Computed values

r²SCAN on HSE06 geometries run on 4H-SiC in P63mc, C on Si's site next to interstitial C, 4H polytype, charge -1, spin 1/2, on the quasi-cubic site of Si, about Cs symmetry, nucleus: Si with 4 C at 1.88 Å, 2.72 Å from the atom with the most spin, mean of 2 alike finished: atomic spin population (Voronoi partitioning) = 0.030 electrons
DD-PBE0 on HSE06 geometries run on baddeleyite-type HfO₂, defect pair of a Sr dopant on a Hf site and a Ta dopant on a Hf site, charge -2, spin 1/2, about C1 symmetry, nucleus: Hf with 7 O at 2.07 to 2.26 Å, 3.41 Å from the atom with the most spin finished: atomic spin population (Voronoi partitioning) = 0.010 electrons
hybrid DFT (HSE06) run on HfZrO4 in Pc, Sc on Hf's site next to Y on Zr's site, polar orthorhombic phase, Hf and Zr in alternate (001) planes, charge -1, spin 1/2, about C1 symmetry, nucleus: Hf with 7 O at 2.03 to 2.26 Å, 4.55 Å from the atom with the most spin (remark: this charge is never the stable one) finished: atomic spin population (Voronoi partitioning) = 0.002 electrons, integrated p spin density inside the atomic PAW sphere = 0.001 electrons
DD-PBE0 on HSE06 geometries run on alpha-Al2O3 in R-3c, interstitial Ni, charge +2, spin 1, about S6 symmetry, nucleus: Ni with 6 O at 1.97 Å and 2 Al at 2.24 Å, part of the defect and with the most spin finished: atomic spin population (Voronoi partitioning) = 1.662 electrons
hybrid DFT (HSE06) run on AlN, defect pair of a Si dopant on an Al site and the Al vacancy, charge -1, spin 1/2, about C1 symmetry, nucleus: Si with 4 N at 1.68 to 1.81 Å, part of the defect, 5.02 Å from the atom with the most spin finished: atomic spin population (Voronoi partitioning) = 0.000 electrons
hybrid DFT (HSE06) run on monoclinic ZrO₂ in No. 14, defect pair of a Cl dopant on an O site and a Nb dopant on a Zr site, charge -1, spin 1/2, on the O site with 3 Zr at a mean 2.09 Å, about C1 symmetry, nucleus: Zr with 7 O at 2.11 to 2.31 Å, 3.02 Å from the atom with the most spin finished: atomic spin population (Voronoi partitioning) = -0.050 electrons, atomic s spin population ρs (PAW sphere) = -0.004 electrons, integrated d spin density inside the atomic PAW sphere = -0.036 electrons
DD-PBE0 on HSE06 geometries run on β-Si₃N₄, Cd dopant on a Si site, charge -1, spin 1/2, about Cs symmetry, nucleus: Si with 4 N at 1.72 to 1.73 Å, 1.73 Å from the atom with the most spin, the lower in isotropic coupling's size of 2 such finished: atomic spin population (Voronoi partitioning) = 0.008 electrons
hybrid DFT (HSE06) run on Ge, substitutional W atom, at the measured lattice, charge -1, spin 1/2, about D2d symmetry, nucleus: W with 4 Ge at 2.44 to 2.45 Å, part of the defect and with the most spin finished: atomic spin population (Voronoi partitioning) = 0.879 electrons, atomic s spin population ρs (PAW sphere) = 0.067 electrons, integrated p spin density inside the atomic PAW sphere = -0.001 electrons, integrated d spin density inside the atomic PAW sphere = 0.683 electrons